Relaxed structures from a DFT study of a Si vacancy near the interface of SiO2 on Si(001) (model 3)

They can include metastable forms and reference structures, such as a clean host or a free molecule. Learned potentials proposed many of the starting structures, and made any amorphous part.

A periodic cell (H6O69Si132, charge -4), relaxed in r2SCAN:
207
Lattice="10.8886 0 0 0 10.8886 0 0.5359 0.1607 30.0152" pbc="T T T"
O 2.817 8.186 0.122
O 8.335 2.688 0.226
Si 1.669 7.107 0.643
Si 4.402 4.097 0.675
Si 3.932 9.295 0.66
Si 1.314 1.292 0.767
Si 7.264 1.564 0.806
Si 7.472 7.37 0.819
Si 9.143 9.085 0.783
Si 9.437 3.744 0.878
Si 2.814 5.4 1.848
Si 2.842 0.01 1.988
Si 8.343 5.494 1.984
Si 0.089 8.202 1.983
Si 5.575 8.198 1.955
Si 5.693 2.762 2.065
Si 8.3 10.826 2.104
Si 0.039 2.583 2.204
Si 4.242 1.375 3.329
Si 1.498 4.062 3.319
Si 4.212 6.745 3.268
Si 6.996 4.145 3.415
Si 9.727 6.774 3.388
Si 1.464 9.543 3.364
Si 6.845 9.55 3.42
Si 9.619 1.237 3.544
Si 2.853 8.124 4.622
Si 2.871 2.725 4.66
Si 8.286 2.716 4.749
Si 0.171 5.405 4.721
Si 5.54 5.433 4.705
Si 8.285 8.147 4.657
Si 0.146 10.819 4.815
Si 5.535 10.911 4.754
Si 6.925 6.792 6.032
Si 4.179 9.488 6.04
Si 1.527 1.366 6.053
Si 6.922 1.363 6.108
Si 9.684 4.047 6.077
Si 4.207 4.055 6.086
Si 1.523 6.785 6.061
Si 9.63 9.457 6.102
Si 0.163 2.697 7.416
Si 2.857 5.427 7.441
Si 8.28 5.41 7.369
Si 5.564 8.143 7.385
Si 11.014 8.108 7.425
Si 2.849 10.867 7.392
Si 8.29 10.86 7.437
Si 5.566 2.701 7.455
Si 4.215 1.296 8.785
Si 9.693 1.338 8.775
Si 1.489 4.054 8.804
Si 6.961 4.064 8.783
Si 9.621 6.742 8.756
Si 4.219 6.808 8.793
Si 1.481 9.526 8.752
Si 6.918 9.468 8.776
Si 2.877 2.677 10.126
Si 8.351 2.705 10.13
Si 5.596 5.43 10.126
Si 10.941 5.386 10.128
Si 8.277 8.096 10.131
Si 2.842 8.207 10.125
Si 5.552 10.789 10.146
Si 11.025 10.854 10.151
Si 6.983 1.273 11.388
Si 1.395 6.841 11.369
Si 1.534 1.317 11.504
Si 4.251 4.048 11.458
Si 9.636 9.466 11.476
Si 9.641 4.058 11.609
Si 6.94 6.749 11.553
Si 4.204 9.479 11.616
Si 2.786 5.502 12.618
Si 5.714 2.658 12.725
Si 8.254 10.791 12.813
Si 0.23 2.694 12.875
Si 10.961 8.114 12.857
Si 8.199 5.37 13.013
Si 5.532 8.011 12.961
Si 2.889 10.938 12.98
Si 9.698 1.243 14.09
Si 1.685 4.138 14.121
Si 4.33 1.565 14.236
Si 4.139 6.496 14.227
Si 1.489 9.429 14.214
Si 9.595 6.804 14.314
Si 6.877 9.477 14.26
Si 6.762 3.978 14.368
Si 4.06 3.939 14.99
Si 8.414 2.639 15.445
Si 11.12 5.42 15.473
Si 2.888 8.044 15.515
Si 11.044 10.836 15.529
Si 5.584 10.96 15.608
Si 8.233 8.193 15.72
O 1.231 1.054 16.18
Si 10.133 3.697 16.686
Si 4.078 9.581 16.825
Si 7.284 1.185 16.876
Si 1.722 6.548 16.897
Si 9.414 9.807 16.938
Si 3.505 4.061 17.236
Si 6.78 7.037 17.219
Si 0.968 2.215 17.288
H 3.076 10.457 17.506
O 8.346 10.955 17.468
O 2.773 5.484 17.582
O 2.414 2.886 17.678
H 9.657 4.133 18.018
O 6.708 2.066 18.146
O 4.84 3.978 18.178
O 0.985 7.27 18.167
O 9.936 9.067 18.326
Si 5.474 8.541 18.359
O 0.34 1.376 18.563
Si 6.215 3.442 18.836
Si 10.541 7.696 18.95
O 7.428 4.512 18.955
O 9.508 6.447 18.973
Si 7.887 6.106 19.09
O 5.957 9.87 19.279
O 4.768 7.577 19.547
Si 10.89 1.273 20.119
O 5.802 3.081 20.365
O 9.295 1.195 20.485
O 11.007 8.106 20.467
O 7.71 6.349 20.744
Si 5.621 10.413 20.749
O 0.649 10.78 20.703
O 4.594 0.774 20.834
O 0.603 2.597 20.809
O 3.217 2.966 21.047
Si 4.572 7.687 21.135
Si 4.685 2.338 21.235
O 1.57 4.975 21.437
Si 10.889 9.443 21.355
O 6.994 10.95 21.416
O 3.039 7.279 21.499
Si 8.565 0.274 21.608
Si 1.755 3.356 21.622
O 4.934 9.205 21.605
O 9.31 9.725 21.63
O 5.495 6.68 22.008
Si 7.002 6.122 22.165
Si 2.323 6.097 22.325
O 6.976 4.559 22.644
O 5.184 2.538 22.774
O 0.744 9.206 22.773
O 8.757 0.971 23.057
O 1.538 2.872 23.149
O 3.449 5.261 23.14
O 1.331 6.73 23.43
O 7.699 6.954 23.387
Si 6.192 3.504 23.594
H 2.006 3.309 23.869
Si 0.651 8.101 23.94
O 10.011 7.77 24.27
O 7.194 2.557 24.442
Si 8.095 1.212 24.5
O 5.331 4.362 24.671
Si 3.918 5.131 24.668
Si 8.579 7.218 24.713
O 7.199 10.8 24.932
O 2.745 4.232 25.348
O 4.057 6.589 25.334
O 1.366 8.657 25.262
O 9.322 1.453 25.525
O 8.75 5.82 25.53
O 7.948 8.361 25.687
O 5.438 8.838 25.753
Si 6.888 9.562 25.948
H 2.848 10.604 25.876
O 0.76 2.697 26.181
Si 4.542 7.664 26.448
Si 2.14 9.45 26.441
Si 2.038 3.572 26.649
Si 10.156 2.237 26.664
O 9.35 3.611 26.99
Si 8.978 5.195 27.014
O 3.232 8.397 27.055
O 3.132 2.611 27.339
O 5.299 4.143 27.423
O 6.939 10.19 27.44
O 5.389 6.823 27.548
O 1.077 9.973 27.535
O 1.631 4.779 27.623
O 5.374 1.428 27.742
O 10.196 6.021 27.711
O 7.596 5.37 27.818
O 10.343 1.182 27.876
Si 4.582 2.808 28.034
Si 6.018 5.435 28.129
Si 6.153 0.223 28.531
Si 0.578 5.521 28.612
Si 11.032 10.773 28.602
O 9.94 9.748 29.208
O 1.382 6.725 29.311
O 5.099 10.172 29.313
H 7.699 7.274 29.404
O 7.212 0.938 29.496
O 4.432 3.103 29.607
O 10.901 4.43 29.637
O 5.766 5.336 29.721
O 1.018 0.372 29.849
H 2.377 2.429 29.824

A periodic cell (H6O69Si132, charge -3, net moment 1 μB), relaxed in r2SCAN:
207
Lattice="10.8886 0 0 0 10.8886 0 0.5359 0.1607 30.0152" pbc="T T T"
O 2.827 8.19 0.128
O 8.341 2.698 0.224
Si 1.676 7.106 0.624
Si 3.941 9.305 0.645
Si 1.316 1.284 0.74
Si 4.411 4.101 0.657
Si 7.271 1.566 0.785
Si 7.477 7.376 0.793
Si 9.155 9.091 0.766
Si 9.45 3.758 0.852
Si 2.828 5.408 1.842
Si 5.59 8.207 1.941
Si 2.852 0.022 1.978
Si 8.352 5.507 1.967
Si 0.105 8.208 1.972
Si 5.702 2.768 2.055
Si 8.315 10.838 2.093
Si 0.056 2.599 2.18
Si 4.255 1.381 3.321
Si 1.508 4.075 3.31
Si 4.233 6.756 3.256
Si 7.01 4.157 3.398
Si 9.739 6.782 3.374
Si 1.476 9.557 3.352
Si 6.858 9.56 3.405
Si 9.641 1.252 3.524
Si 2.873 8.141 4.62
Si 5.552 0.035 4.749
Si 2.885 2.737 4.657
Si 8.309 2.731 4.743
Si 0.185 5.42 4.716
Si 5.569 5.456 4.697
Si 8.302 8.161 4.656
Si 0.166 10.839 4.806
Si 6.948 6.812 6.039
Si 4.199 9.505 6.042
Si 1.541 1.381 6.056
Si 6.938 1.382 6.096
Si 4.229 4.079 6.061
Si 9.702 4.066 6.078
Si 1.541 6.8 6.05
Si 9.65 9.479 6.09
Si 0.18 2.716 7.425
Si 5.582 2.73 7.437
Si 2.883 5.443 7.426
Si 8.309 5.435 7.386
Si 0.148 8.13 7.415
Si 5.587 8.164 7.397
Si 2.868 10.887 7.4
Si 8.31 10.882 7.426
Si 4.237 1.337 8.774
Si 9.702 1.353 8.776
Si 1.524 4.077 8.796
Si 6.966 4.087 8.777
Si 4.242 6.811 8.79
Si 9.666 6.771 8.764
Si 1.499 9.536 8.752
Si 6.942 9.509 8.776
Si 2.898 2.704 10.136
Si 8.35 2.725 10.123
Si 5.612 5.443 10.143
Si 11.019 5.429 10.132
Si 8.309 8.132 10.122
Si 2.867 8.21 10.118
Si 5.586 10.863 10.136
Si 11.039 10.865 10.147
Si 6.988 1.335 11.437
Si 1.477 6.85 11.432
Si 1.544 1.327 11.494
Si 4.261 4.066 11.495
Si 9.673 4.09 11.537
Si 6.964 6.795 11.53
Si 4.235 9.522 11.544
Si 9.66 9.489 11.49
Si 2.885 5.526 12.739
Si 5.683 2.701 12.817
Si 11.075 2.694 12.823
Si 8.272 10.823 12.825
Si 8.276 5.419 12.941
Si 5.557 8.102 12.901
Si 10.995 8.133 12.871
Si 2.885 10.891 12.932
Si 9.691 1.283 14.108
Si 1.57 4.144 14.069
Si 4.322 1.414 14.223
Si 1.518 9.433 14.235
Si 6.857 4.104 14.301
Si 4.331 6.6 14.252
Si 9.618 6.823 14.308
Si 6.905 9.493 14.253
Si 3.584 3.471 15.044
Si 8.389 2.693 15.47
Si 11.095 5.419 15.496
Si 2.948 8.044 15.535
Si 11.061 10.865 15.544
Si 5.599 10.913 15.639
Si 8.235 8.189 15.709
O 1.219 1.079 16.242
Si 10.106 3.713 16.729
Si 7.278 1.191 16.884
Si 1.742 6.53 16.881
Si 4.084 9.582 16.883
Si 9.424 9.804 16.919
Si 6.775 7.051 17.218
Si 3.389 3.929 17.293
Si 0.888 2.197 17.381
O 8.357 10.959 17.432
O 2.776 5.426 17.524
H 3.093 10.497 17.526
O 2.286 2.863 17.929
O 4.821 3.891 18.068
H 9.623 4.164 18.05
O 6.722 2.046 18.175
O 0.993 7.235 18.154
O 9.957 9.05 18.29
Si 5.501 8.546 18.397
O 11.072 1.327 18.579
Si 6.182 3.431 18.818
O 7.374 4.524 18.929
Si 10.544 7.677 18.93
O 9.498 6.439 18.955
Si 7.871 6.111 19.084
O 5.99 9.861 19.329
O 4.789 7.563 19.561
Si 10.811 1.253 20.153
O 5.721 3.116 20.338
O 11.001 8.095 20.445
O 9.225 1.17 20.535
O 7.703 6.337 20.737
O 0.6 10.772 20.723
O 4.588 0.772 20.826
O 0.549 2.587 20.797
Si 5.603 10.402 20.79
O 3.165 2.927 21.075
Si 4.559 7.672 21.146
Si 4.648 2.334 21.234
O 1.54 4.958 21.434
Si 10.861 9.416 21.354
O 3.027 7.245 21.482
O 6.954 10.921 21.513
Si 1.7 3.337 21.624
O 4.881 9.198 21.619
O 9.276 9.675 21.63
Si 8.533 0.226 21.661
O 5.494 6.681 22.024
Si 7 6.112 22.161
Si 2.309 6.072 22.319
O 6.975 4.548 22.632
O 5.178 2.534 22.762
O 0.728 9.177 22.763
O 8.785 0.906 23.106
O 3.443 5.236 23.125
O 1.457 2.868 23.153
O 1.333 6.712 23.436
O 7.708 6.941 23.378
Si 6.191 3.493 23.581
H 1.955 3.286 23.864
Si 0.649 8.083 23.94
O 10.014 7.754 24.29
O 7.197 2.543 24.422
Si 8.088 1.195 24.522
O 5.333 4.35 24.662
Si 3.916 5.113 24.651
Si 8.576 7.206 24.71
O 7.175 10.797 24.951
O 2.748 4.208 25.333
O 4.05 6.569 25.326
O 1.369 8.658 25.252
O 8.74 5.806 25.529
O 9.298 1.445 25.566
O 7.937 8.347 25.682
O 5.425 8.828 25.748
Si 6.877 9.545 25.947
H 2.862 10.596 25.878
O 0.758 2.688 26.185
Si 4.532 7.649 26.435
Si 2.145 9.443 26.432
Si 2.04 3.565 26.637
Si 10.155 2.236 26.678
O 9.359 3.615 27.01
Si 8.979 5.195 27.012
O 3.224 8.379 27.053
O 3.131 2.611 27.343
O 5.306 4.14 27.42
O 6.936 10.165 27.445
O 5.386 6.818 27.541
O 1.085 9.971 27.532
O 1.638 4.785 27.601
O 5.384 1.431 27.734
O 10.197 6.031 27.705
O 7.603 5.374 27.827
O 10.356 1.19 27.899
Si 4.585 2.807 28.025
Si 6.022 5.436 28.116
Si 6.158 0.222 28.514
Si 0.587 5.528 28.585
Si 11.038 10.766 28.594
O 9.94 9.738 29.193
O 1.389 6.728 29.298
O 5.096 10.186 29.307
H 7.714 7.291 29.376
O 7.221 0.933 29.486
O 4.438 3.101 29.604
O 10.918 4.434 29.618
O 5.77 5.343 29.713
H 2.372 2.397 29.77
O 1.01 0.339 29.868

A periodic cell (H6O69Si132, charge -1, net moment 1 μB), relaxed in r2SCAN:
207
Lattice="10.8886 0 0 0 10.8886 0 0.5359 0.1607 30.0152" pbc="T T T"
O 2.806 8.16 0.149
O 8.32 2.667 0.248
Si 4.372 4.097 0.638
Si 1.652 7.072 0.618
Si 3.922 9.288 0.625
Si 1.261 1.262 0.722
Si 9.124 9.069 0.729
Si 7.234 1.539 0.778
Si 9.43 3.738 0.843
Si 7.438 7.343 0.764
Si 2.8 5.381 1.867
Si 5.562 8.171 1.943
Si 5.65 2.738 2.047
Si 8.305 5.479 1.966
Si 0.071 8.172 1.965
Si 2.803 10.881 1.968
Si 8.28 10.805 2.092
Si 10.92 2.583 2.196
Si 4.209 1.341 3.324
Si 1.477 4.047 3.339
Si 4.209 6.721 3.273
Si 6.965 4.113 3.399
Si 9.699 6.746 3.376
Si 1.438 9.52 3.352
Si 6.829 9.52 3.412
Si 9.616 1.214 3.522
Si 2.829 8.101 4.644
Si 2.842 2.685 4.7
Si 0.139 5.386 4.745
Si 5.536 5.406 4.728
Si 8.261 8.112 4.697
Si 8.27 2.679 4.762
Si 0.124 10.79 4.826
Si 5.511 10.878 4.765
Si 1.49 1.317 6.094
Si 6.897 1.328 6.12
Si 4.191 4.029 6.096
Si 9.662 4.014 6.101
Si 1.496 6.761 6.08
Si 6.913 6.752 6.079
Si 9.613 9.432 6.124
Si 4.157 9.459 6.065
Si 8.275 5.37 7.433
Si 5.533 8.101 7.427
Si 2.819 10.82 7.445
Si 11.009 2.65 7.466
Si 5.546 2.674 7.475
Si 2.826 5.389 7.458
Si 10.993 8.079 7.462
Si 8.26 10.823 7.466
Si 4.188 1.282 8.802
Si 9.64 1.289 8.831
Si 1.471 4.011 8.826
Si 6.93 4.022 8.828
Si 4.19 6.746 8.824
Si 9.635 6.702 8.81
Si 6.889 9.436 8.804
Si 1.454 9.467 8.813
Si 8.25 8.05 10.15
Si 2.853 2.65 10.168
Si 8.28 2.647 10.2
Si 10.97 5.338 10.188
Si 5.565 5.382 10.178
Si 2.812 8.112 10.178
Si 5.519 10.785 10.152
Si 10.994 10.81 10.196
Si 6.89 1.233 11.488
Si 1.505 1.293 11.529
Si 4.24 3.992 11.535
Si 1.454 6.712 11.509
Si 9.609 9.396 11.495
Si 9.619 4.006 11.608
Si 6.904 6.719 11.578
Si 4.163 9.47 11.568
Si 2.881 5.397 12.843
Si 8.22 10.729 12.831
Si 5.562 2.559 12.884
Si 11.075 2.658 12.895
Si 10.915 8.006 12.862
Si 5.535 8.103 12.912
Si 8.203 5.336 12.998
Si 2.812 10.829 12.957
Si 9.661 1.184 14.059
Si 1.559 4.08 14.235
Si 1.402 9.359 14.162
Si 6.927 3.815 14.331
Si 9.6 6.681 14.339
Si 4.114 6.827 14.281
Si 6.864 9.455 14.307
Si 4.183 1.317 14.355
O 4.987 5.998 15.426
Si 10.935 10.708 15.446
Si 8.481 2.522 15.516
Si 3.215 3.091 15.637
Si 11.154 5.465 15.627
Si 2.661 8.05 15.605
Si 8.243 8.096 15.664
Si 5.572 10.862 15.721
Si 5.21 4.434 15.857
O 1.131 0.849 16.136
Si 10.198 3.634 16.713
Si 3.987 9.511 16.86
Si 9.432 9.67 16.932
Si 7.334 1.091 16.966
O 2.541 2.675 17.119
Si 1.956 6.31 17.071
Si 1.008 2.077 17.19
O 5.719 4.298 17.41
Si 7.102 7.258 17.522
O 8.374 10.813 17.502
H 3.134 10.443 17.657
H 9.72 3.948 18.077
O 6.899 2.048 18.242
O 10.101 8.921 18.228
O 1.225 7.146 18.336
Si 5.42 8.559 18.405
O 0.545 1.377 18.589
Si 6.466 3.564 18.648
Si 10.77 7.656 19.015
O 7.715 4.504 19.109
O 9.732 6.402 19.125
O 5.935 9.938 19.178
Si 8.14 6.085 19.271
O 4.838 7.593 19.616
O 5.462 3.443 19.906
Si 10.938 1.368 20.119
O 9.325 1.252 20.385
O 11.162 8.223 20.49
O 4.657 0.977 20.55
Si 5.617 10.573 20.625
O 0.521 2.77 20.747
O 7.803 6.473 20.827
O 0.685 10.913 20.798
Si 4.635 2.543 20.957
O 3.115 3.037 20.976
Si 4.612 7.837 21.196
O 7.006 0.178 21.276
O 1.571 5.131 21.391
Si 10.914 9.544 21.375
Si 8.581 0.325 21.499
O 3.091 7.413 21.548
O 4.898 9.409 21.518
O 9.303 9.763 21.48
Si 1.688 3.503 21.571
O 5.588 6.917 22.104
Si 7.065 6.277 22.244
Si 2.342 6.21 22.316
O 5.299 2.707 22.431
O 7.01 4.706 22.66
O 0.649 9.307 22.843
O 8.781 0.949 22.98
O 1.443 3.022 23.092
O 3.462 5.33 23.097
O 1.366 6.835 23.435
O 7.814 7.076 23.438
Si 6.202 3.553 23.463
H 1.928 3.422 23.82
Si 0.691 8.187 23.993
O 7.158 2.536 24.28
Si 8.081 1.211 24.403
O 10.111 7.789 24.48
O 5.28 4.276 24.588
Si 3.914 5.124 24.622
Si 8.642 7.268 24.806
O 7.198 10.8 24.873
O 1.499 8.783 25.241
O 2.715 4.245 25.292
O 4.099 6.549 25.346
O 9.278 1.486 25.459
O 8.714 5.833 25.575
O 5.457 8.825 25.704
O 7.985 8.403 25.764
Si 6.889 9.584 25.912
O 0.742 2.679 26.127
H 2.953 10.684 26.055
Si 4.578 7.655 26.426
Si 2.224 9.489 26.492
Si 10.137 2.222 26.602
Si 2.01 3.571 26.581
O 9.361 3.598 26.997
Si 8.961 5.172 27.031
O 3.286 8.387 27.077
O 3.1 2.624 27.299
O 5.265 4.164 27.411
O 6.901 10.227 27.402
O 5.442 6.843 27.543
O 1.595 4.769 27.572
O 1.12 9.934 27.594
O 5.339 1.452 27.75
O 10.326 1.137 27.803
O 10.158 6.015 27.754
O 7.594 5.306 27.873
Si 4.538 2.83 28.002
Si 6.011 5.436 28.116
Si 6.12 0.235 28.493
Si 0.568 5.495 28.58
Si 10.998 10.748 28.562
O 9.895 9.714 29.164
O 1.381 6.688 29.301
H 7.683 7.272 29.346
O 5.08 10.172 29.298
O 7.189 0.916 29.484
O 4.369 3.121 29.586
O 10.923 4.399 29.632
H 2.34 2.352 29.744
O 5.731 5.347 29.717
O 0.883 0.357 29.886

A periodic cell (H6O69Si132, charge -1, net moment 1 μB), relaxed in r2SCAN:
207
Lattice="10.8886 0 0 0 10.8886 0 0.5359 0.1607 30.0152" pbc="T T T"
O 2.828 8.186 0.134
O 8.339 2.699 0.226
Si 4.408 4.102 0.631
Si 1.673 7.097 0.596
Si 3.944 9.307 0.622
Si 1.302 1.273 0.71
Si 9.154 9.089 0.736
Si 7.266 1.56 0.76
Si 9.451 3.767 0.822
Si 7.468 7.368 0.756
Si 2.83 5.406 1.836
Si 5.593 8.199 1.931
Si 2.847 0.024 1.964
Si 5.695 2.763 2.041
Si 8.341 5.509 1.956
Si 0.109 8.201 1.958
Si 8.317 10.838 2.081
Si 0.064 2.612 2.163
Si 4.254 1.374 3.313
Si 1.508 4.08 3.308
Si 4.239 6.749 3.25
Si 1.476 9.556 3.34
Si 7.005 4.149 3.386
Si 9.736 6.779 3.361
Si 6.862 9.555 3.393
Si 9.653 1.254 3.505
Si 2.874 8.139 4.627
Si 2.885 2.732 4.667
Si 8.316 2.724 4.747
Si 0.184 5.424 4.723
Si 5.576 5.45 4.706
Si 8.302 8.156 4.672
Si 5.556 0.029 4.75
Si 0.17 10.838 4.808
Si 4.203 9.502 6.047
Si 1.543 1.375 6.065
Si 6.942 1.375 6.098
Si 4.232 4.074 6.067
Si 9.706 4.064 6.083
Si 1.542 6.799 6.056
Si 6.951 6.804 6.052
Si 9.656 9.479 6.096
Si 0.182 2.712 7.438
Si 5.587 2.723 7.446
Si 2.885 5.439 7.435
Si 8.316 5.431 7.404
Si 0.152 8.129 7.428
Si 5.589 8.161 7.412
Si 2.872 10.881 7.414
Si 8.312 10.878 7.439
Si 4.242 1.332 8.786
Si 9.704 1.348 8.786
Si 1.529 4.072 8.806
Si 6.967 4.081 8.786
Si 4.245 6.804 8.799
Si 9.678 6.767 8.78
Si 1.502 9.529 8.764
Si 6.945 9.507 8.789
Si 2.903 2.7 10.146
Si 8.348 2.719 10.13
Si 11.033 5.425 10.149
Si 8.313 8.127 10.13
Si 2.87 8.198 10.127
Si 5.616 5.438 10.153
Si 5.591 10.862 10.151
Si 11.042 10.86 10.155
Si 1.548 1.323 11.496
Si 6.988 1.339 11.455
Si 4.268 4.061 11.505
Si 9.674 4.082 11.534
Si 1.499 6.836 11.456
Si 6.971 6.789 11.535
Si 4.236 9.512 11.543
Si 9.662 9.483 11.494
Si 5.693 2.716 12.838
Si 11.068 2.684 12.817
Si 2.915 5.516 12.774
Si 8.28 10.824 12.83
Si 8.276 5.402 12.937
Si 5.557 8.093 12.897
Si 11.002 8.129 12.87
Si 2.884 10.877 12.925
Si 9.693 1.283 14.116
Si 1.548 4.138 14.064
Si 4.329 1.387 14.207
Si 1.516 9.431 14.234
Si 6.889 9.503 14.238
Si 6.864 4.121 14.33
Si 4.367 6.602 14.282
Si 9.641 6.788 14.289
Si 3.483 3.36 15.078
Si 8.392 2.689 15.48
Si 11.095 5.404 15.519
Si 2.938 8.033 15.523
Si 11.07 10.869 15.543
Si 8.277 8.205 15.637
Si 5.601 10.914 15.65
O 1.224 1.077 16.25
Si 10.107 3.696 16.749
Si 7.285 1.187 16.895
Si 1.749 6.523 16.887
Si 4.036 9.602 16.853
Si 9.44 9.806 16.93
Si 3.379 3.91 17.308
Si 0.884 2.181 17.405
Si 6.968 7.293 17.374
O 8.351 10.937 17.435
O 2.795 5.419 17.509
H 3.051 10.508 17.511
O 2.279 2.856 17.959
O 4.833 3.886 18.035
H 9.624 4.147 18.069
O 6.732 2.038 18.186
O 1.019 7.233 18.167
O 9.947 9.012 18.281
Si 5.403 8.625 18.427
O 11.064 1.295 18.581
Si 6.179 3.423 18.811
O 7.361 4.543 18.86
O 9.537 6.415 18.978
Si 10.576 7.671 18.953
Si 7.932 6.066 19.135
O 5.941 9.915 19.321
O 4.769 7.583 19.555
Si 10.816 1.256 20.164
O 5.726 3.145 20.334
O 9.229 1.178 20.54
O 11.014 8.108 20.457
O 7.719 6.308 20.749
O 0.608 10.78 20.74
O 4.582 0.806 20.836
O 0.561 2.604 20.765
Si 5.588 10.435 20.807
O 3.172 2.973 21.053
Si 4.645 2.37 21.24
Si 4.546 7.686 21.154
O 1.528 4.977 21.433
Si 10.868 9.428 21.377
O 3.02 7.255 21.481
O 6.958 10.924 21.5
Si 1.7 3.355 21.611
O 4.873 9.213 21.611
O 9.279 9.682 21.632
Si 8.537 0.234 21.667
O 5.502 6.691 21.996
Si 6.997 6.112 22.18
Si 2.305 6.08 22.324
O 6.976 4.552 22.643
O 5.175 2.558 22.763
O 0.73 9.183 22.783
O 8.777 0.919 23.107
O 1.462 2.862 23.13
O 3.45 5.246 23.115
O 1.342 6.719 23.448
O 7.702 6.958 23.375
Si 6.189 3.502 23.598
H 1.954 3.272 23.849
Si 0.649 8.084 23.956
O 10.013 7.744 24.288
O 7.189 2.546 24.435
Si 8.078 1.196 24.525
Si 3.908 5.117 24.647
O 5.332 4.368 24.67
Si 8.573 7.207 24.711
O 7.165 10.794 24.938
O 2.742 4.196 25.312
O 4.024 6.569 25.332
O 1.357 8.654 25.275
O 8.723 5.8 25.519
O 9.286 1.434 25.575
O 7.938 8.347 25.683
O 5.422 8.821 25.729
Si 6.87 9.541 25.93
H 2.854 10.605 25.867
O 0.749 2.681 26.174
Si 4.525 7.653 26.427
Si 2.148 9.451 26.433
Si 2.032 3.558 26.615
Si 10.148 2.234 26.672
O 9.356 3.614 27.01
Si 8.97 5.192 26.999
O 3.232 8.396 27.061
O 3.122 2.608 27.333
O 5.296 4.142 27.415
O 6.929 10.161 27.431
O 5.384 6.823 27.534
O 1.1 9.982 27.548
O 1.636 4.784 27.58
O 5.38 1.435 27.727
O 10.186 6.034 27.694
O 7.599 5.37 27.828
O 10.354 1.198 27.906
Si 4.575 2.808 28.009
Si 6.016 5.439 28.099
Si 6.156 0.222 28.49
Si 0.584 5.528 28.552
Si 11.026 10.765 28.584
O 9.922 9.727 29.169
O 1.384 6.728 29.279
H 7.719 7.297 29.337
O 5.096 10.189 29.295
O 7.224 0.922 29.47
O 4.423 3.099 29.595
O 10.923 4.439 29.6
H 2.354 2.356 29.711
O 5.764 5.348 29.702
O 0.959 0.317 29.899
